{"compound": "Sc2InGa", "space_group": "P4/mmm", "method": "r²SCAN", "real part of the dielectric constant at a wavelength of 633 nm": 5.3, "imaginary part of the dielectric function at 633 nm": 18}
{"compound": "Ca₂Pd₂Sb", "space_group": "C2/c, monoclinic", "method": "r²SCAN", "real part of the dielectric constant at a wavelength of 633 nm": 0.88, "imaginary part of the dielectric function at 633 nm": 16}